Within HSE06 trap levels in a Markov noise model with charge-sheet steps, a gate stack of 2 nm HfO2 on 1.25 nm SiO2 with isolated Zr dopants in the HfO2 is found to have a log10 of the random telegraph noise in µV of 1.95.